Simulation summary

formula  symmetry  system  theory  remark  result
CePtIn  P-62m  (10-10) surface, 19.5 Å film  HSE  -  density of states within about 0.2 eV of the Fermi energy 0.656 states/eV per atom
V$_4$Cr$_3$(010) surface  Cm, No. 8  5.8 Å thin film  r²SCAN  -  density of states within about 0.2 eV of the Fermi energy 1.347 states/eV per atom
MgTl$_2$Cl$_4$  C2/m, No. 12  -  MS0  doubtful: it includes the strain energy of another functional's geometry  enthalpy of formation -1.4 eV/atom
rutile-type MoO$_2$(110) surface  -  6.9 Å thin film  r²SCAN  -  surface energy γ 1.3 J/m²